## orthorhombic BiAlS [Cmc21, orthorhombic], under biaxial strain of -3% in the (001) plane
vdW-DF results
remark: doubtful
ΔE vs. the undeformed cell: 13.92 meV per atom

## tetragonal Pt4ScLa3 [P4/mmm, tetragonal], at the lattice parameters of Ca3ScPt4
vdW-DF-cx+U results
remark: doubtful
electronic DOS in a window of about ±0.2 eV centered on the Fermi energy: 0.700 states/eV per atom